DFT results

formula; case; functional; remark; result
aqueous cleavage of the Sn-O bond of Sn(OH)3-OIn(OH)2(H2O) (a cluster model of an oxide of In, Ga, Zn or Sn, such as IGZO or ITO) by HF; 3 further explicit waters, etchant at 1 mol/L, a path on which the metal first binds the new group; ωB97M-V/SMD//B3LYP-D4; "this method missed its lab check; includes the metal's uptake of water; the metal may hold too few waters; forms with a further bridge, which can be much lower, were left out"; "electronic energy of the reactant complex relative to the separated reactants -163.8 kJ/mol; electronic energy of the first transition state relative to the separated reactants (Sn-F forms) -145.3 kJ/mol; electronic energy of the intermediate relative to the separated reactants (with the bond whole and a new group other than water on the metal) -201.3 kJ/mol; electronic energy of the second transition state relative to the separated reactants (Sn-O breaks) -150.7 kJ/mol; electronic energy of the product complex relative to the separated reactants -153.4 kJ/mol"
rupture of the Ta–O bond of TaO(OH)2-OTaO(OH)2 (a molecular model of Ta2O5) on attack by acetic acid in water; 3 further explicit waters, etchant at 1 mol/L, a path on which the metal first binds the new group; ωB97M-V/SMD//B3LYP-D4; "this method missed its lab check; includes the metal's uptake of water; the metal may hold too few waters; forms with a further bridge, which can be much lower, were left out"; "electronic energy of the reactant complex relative to the separated reactants -133.0 kJ/mol; electronic energy of the first transition state relative to the separated reactants (Ta-O forms) -126.4 kJ/mol; electronic energy of the first intermediate relative to the separated reactants (with the bond whole and a new group other than water on the metal) -170.6 kJ/mol; electronic energy of the second transition state relative to the separated reactants (H transfer) -145.1 kJ/mol; electronic energy of the second intermediate relative to the separated reactants (with the bond whole and a new group other than water on the metal) -161.2 kJ/mol; electronic energy of the third transition state relative to the separated reactants (Ta-O breaks) -96.7 kJ/mol"
breaking of the Ge-O bond in a cluster model of SiGe, GeH2(SiH3)-OH, on reaction with F⁻ in the aqueous phase; 3 further explicit waters, etchant at 1 mol/L, associative path; ωB97M-V/SMD//B3LYP-D4; this method missed its lab check; "electronic energy of the reactant complex relative to the separated reactants -39.3 kJ/mol; electronic energy of the first intermediate relative to the separated reactants (adduct) -25.6 kJ/mol; electronic energy of the second transition state relative to the separated reactants (H transfer) 16.5 kJ/mol; electronic energy of the second intermediate relative to the separated reactants (adduct) 14.8 kJ/mol; electronic energy of the product complex relative to the separated reactants -25.6 kJ/mol"
the aqueous oxidation of the Ge-H bond of Ge(GeH3)F2-H (a cluster model of germanium) by HO2⁻; 3 further explicit waters, etchant at 1 mol/L, multistep oxidation; ωB97M-V/SMD//B3LYP-D4; this method missed its lab check; "electronic energy of the reactant complex relative to the separated reactants -32.2 kJ/mol; electronic energy of the intermediate relative to the separated reactants (adduct) -93.7 kJ/mol; electronic energy of the product complex relative to the separated reactants -500.6 kJ/mol"
attack of aqueous F⁻ on the oxide of SiGe (modeled by the Ge(OH)3-OSiH3 cluster) with rupture of the Ge–O bond; 3 further explicit waters, etchant at 1 mol/L, associative path; ωB97M-V/SMD//B3LYP-D4; this method missed its lab check; "electronic energy of the reactant complex relative to the separated reactants -62.2 kJ/mol; electronic energy of the first transition state relative to the separated reactants (Ge-F forms) -57.3 kJ/mol; electronic energy of the intermediate relative to the separated reactants (adduct) -81.2 kJ/mol; electronic energy of the second transition state relative to the separated reactants (Ge-O breaks) -23.8 kJ/mol; electronic energy of the product complex relative to the separated reactants -68.5 kJ/mol"
aqueous cleavage of the Ge-N bond of Ge(OH)3-NHGeH3 (a cluster model of germanium oxynitride) by HF with H3O⁺; 3 further explicit waters, etchant at 1 mol/L, its parts already together, associative path; ωB97M-V/SMD//B3LYP-D4; this method missed its lab check; "electronic energy of the reactant complex relative to the separated reactants -96.4 kJ/mol; electronic energy of the first transition state relative to the separated reactants (Ge-F forms and H transfer) -87.8 kJ/mol; electronic energy of the intermediate relative to the separated reactants (adduct) -135.5 kJ/mol; electronic energy of the second transition state relative to the separated reactants (Ge-N breaks) -73.0 kJ/mol; electronic energy of the product complex relative to the separated reactants -145.9 kJ/mol"
aqueous cleavage of the Ti-N bond of Ti(OOH)(OH)2-NHTi(OH)3 (a cluster model of titanium nitride in peroxide) by water; 3 further explicit waters, in pure water, hydrolysis; ωB97M-V/SMD//B3LYP-D4; "this method missed its lab check; includes the metal's uptake of water; the metal may hold too few waters; forms with a further bridge, which can be much lower, were left out"; "electronic energy of the reactant complex relative to the separated reactants -81.3 kJ/mol; electronic energy of the transition state relative to the separated reactants (Ti-O forms, Ti-N breaks and H transfer) -52.2 kJ/mol; electronic energy of the product complex relative to the separated reactants -137.7 kJ/mol"
Ta–O bond cleavage in TaO(OH)2-OTaO(OH)2 (a cluster model of Ta2O5) by aqueous NH2OH attacking through its O atom; 3 further explicit waters, etchant at 1 mol/L, a path on which the metal first binds the new group; ωB97M-V/SMD//B3LYP-D4; "this method missed its lab check; includes the metal's uptake of water; the metal may hold too few waters; forms with a further bridge, which can be much lower, were left out"; "electronic energy of the reactant complex relative to the separated reactants -122.6 kJ/mol; electronic energy of the first transition state relative to the separated reactants (Ta-O forms and H transfer) -119.8 kJ/mol; electronic energy of the first intermediate relative to the separated reactants (with the bond whole and a new group other than water on the metal) -162.1 kJ/mol; electronic energy of the second transition state relative to the separated reactants (H transfer) -126.6 kJ/mol; electronic energy of the second intermediate relative to the separated reactants (with the bond whole and a new group other than water on the metal) -146.7 kJ/mol; electronic energy of the third transition state relative to the separated reactants (Ta-O breaks) -104.4 kJ/mol"
the aqueous oxidation of the Ge-Si bond of GeH(SiH3)(OH)-SiH3 (a cluster model of SiGe) by peracetic acid; 3 further explicit waters, etchant at 1 mol/L, multistep oxidation; ωB97M-V/SMD//B3LYP-D4; this method missed its lab check; "electronic energy of the reactant complex relative to the separated reactants -40.0 kJ/mol; electronic energy of the first transition state relative to the separated reactants (Si-O forms) 15.5 kJ/mol; electronic energy of the intermediate relative to the separated reactants (with the bond whole) -4.2 kJ/mol; electronic energy of the second transition state relative to the separated reactants (Ge-O forms, Ge-Si breaks, O-O breaks and 2 H transfers) 17.3 kJ/mol; electronic energy of the product complex relative to the separated reactants -496.7 kJ/mol"
the aqueous cleavage of the Hf-O bond of Hf(OH)3-OSi(OH)3 (a cluster model of a silicate of Hf) by HF; 3 further explicit waters, etchant at 1 mol/L, a path on which the metal first binds the new group; ωB97M-V/SMD//B3LYP-D4; "this method missed its lab check; includes the metal's uptake of water; the metal may hold too few waters; forms with a further bridge, which can be much lower, were left out"; "electronic energy of the reactant complex relative to the separated reactants -140.3 kJ/mol; electronic energy of the first transition state relative to the separated reactants (Hf-F forms) -98.3 kJ/mol; electronic energy of the first intermediate relative to the separated reactants (with the bond whole and a new group other than water on the metal) -178.9 kJ/mol; electronic energy of the second transition state relative to the separated reactants (2 H transfers) -121.5 kJ/mol; electronic energy of the second intermediate relative to the separated reactants (with the bond whole and a new group other than water on the metal) -140.1 kJ/mol; electronic energy of the third transition state relative to the separated reactants (Hf-O breaks) -109.4 kJ/mol"
wet-etch step in which liquid water breaks the Si-H bond of the silicon model cluster Si(SiH3)3-H; 3 further explicit waters, in pure water, associative path; ωB97M-V/SMD//B3LYP-D4; this method missed its lab check; "electronic energy of the reactant complex relative to the separated reactants -18.7 kJ/mol; electronic energy of the first transition state relative to the separated reactants (Si-O forms and 2 H transfers) 81.8 kJ/mol; electronic energy of the intermediate relative to the separated reactants (adduct) 79.5 kJ/mol; electronic energy of the second transition state relative to the separated reactants (Si-H breaks and 2 H transfers) 109.7 kJ/mol; electronic energy of the product complex relative to the separated reactants -38.5 kJ/mol"
aqueous cleavage of the Hf-O bond of HfF3-OSi(OH)3 (a cluster model of a silicate of Hf) by acid hydrolysis with H3O⁺; 3 further explicit waters, etchant at 1 mol/L, hydrolysis; ωB97M-V/SMD//B3LYP-D4; "this method missed its lab check; includes the metal's uptake of water; the metal may hold too few waters; forms with a further bridge, which can be much lower, were left out"; "electronic energy of the reactant complex relative to the separated reactants -134.9 kJ/mol; electronic energy of the transition state relative to the separated reactants (Hf-O breaks) -111.8 kJ/mol; electronic energy of the product complex relative to the separated reactants -133.1 kJ/mol"
acid hydrolysis of the Nb–O bond in the Nb2O5 cluster model NbO(OH)2-ONbO(OH)2 by aqueous H3O⁺; 3 further explicit waters, etchant at 1 mol/L, hydrolysis; ωB97M-V/SMD//B3LYP-D4; "this method missed its lab check; includes the metal's uptake of water; the metal may hold too few waters; forms with a further bridge, which can be much lower, were left out"; "electronic energy of the reactant complex relative to the separated reactants -102.1 kJ/mol; electronic energy of the transition state relative to the separated reactants (Nb-O breaks) -51.9 kJ/mol; electronic energy of the product complex relative to the separated reactants -49.3 kJ/mol"
aqueous oxidation of the Ge-Si bond of GeH-Si at a corner of a ten-atom cage cut from silicon and capped with H, as on a (111) face, with Si elsewhere (a cluster model of SiGe) by peracetic acid; 3 further explicit waters, etchant at 1 mol/L, multistep oxidation; ωB97M-V/SMD//B3LYP-D4; this method missed its lab check; "electronic energy of the reactant complex relative to the separated reactants -33.1 kJ/mol; electronic energy of the first transition state relative to the separated reactants (Si-O forms and 2 H transfers) 39.2 kJ/mol; electronic energy of the intermediate relative to the separated reactants (with the bond whole) 32.7 kJ/mol; electronic energy of the second transition state relative to the separated reactants (Ge-O forms, Ge-Si breaks, O-O breaks and 2 H transfers) 63.4 kJ/mol; electronic energy of the product complex relative to the separated reactants -442.8 kJ/mol"
the aqueous cleavage of the Si-N bond of Si(OH)2F-NHSiH3 (a cluster model of silicon nitride) by F⁻; 3 further explicit waters, etchant at 1 mol/L, associative path; ωB97M-V/SMD//B3LYP-D4; this method missed its lab check; "electronic energy of the reactant complex relative to the separated reactants -64.6 kJ/mol; electronic energy of the first transition state relative to the separated reactants (Si-F forms) -51.6 kJ/mol; electronic energy of the first intermediate relative to the separated reactants (adduct) -83.4 kJ/mol; electronic energy of the second transition state relative to the separated reactants (H transfer) -18.5 kJ/mol; electronic energy of the second intermediate relative to the separated reactants (adduct) -28.4 kJ/mol; electronic energy of the third transition state relative to the separated reactants (H transfer) -21.9 kJ/mol"
the aqueous cleavage of the Si-O bond of Si(CH3)2(CH2OC(O)(C(CH3)(=CH2)))-OCH3 by OH⁻; 3 further explicit waters, etchant at 1 mol/L, associative path; ωB97M-V/SMD//B3LYP-D4; this method missed its lab check; "electronic energy of the reactant complex relative to the separated reactants -40.7 kJ/mol; electronic energy of the first transition state relative to the separated reactants (Si-O forms) -16.7 kJ/mol; electronic energy of the intermediate relative to the separated reactants (adduct) -38.4 kJ/mol; electronic energy of the second transition state relative to the separated reactants (Si-O breaks) -22.5 kJ/mol; electronic energy of the product complex relative to the separated reactants -75.7 kJ/mol"